DFT results

Task: estimate the r2SCAN shifted to the HSE06 gap result for monoclinic B2 Eu1 H6 (No. 12).
Answer: long-wavelength refractive index 1.95, ε_inf 3.81, 589 nm refractive index 2.02, long-wavelength birefringence 0.073, birefringence at 589 nm 0.099 and Abbe value 16

Q: What does r2SCAN shifted to the HSE06 gap give for triclinic Ga1 Na3 O8 P2 (No. 2)?
A: The long-wavelength refractive index is 1.56, the ε_inf is 2.45, the 589 nm refractive index is 1.58, the long-wavelength birefringence is 0.007, the birefringence at 589 nm is 0.008 and the Abbe value is 74.